Calculations on a (001)-oriented rock-salt MgO/ZnO superlattice (alternating layers 2 and 1 cation planes thick, mechanically free) with DFT (PBEsol) (remark: not checked against measurements) yield a formation energy from 0.667 MgO (rock salt) + 0.333 ZnO (wurtzite) of 63.7 meV per formula unit.